At the DFT (LDA) level, a two-dimensional crystal of CrI2 in Cmc21 (4 layers) (remark: doubtful) shows a magnetic moment of 1.33 μB per atom.
At the DFT (LDA) level, Co2NiRhAg4Cu8 in P4mm shows a magnetic moment of 0.17 μB per atom.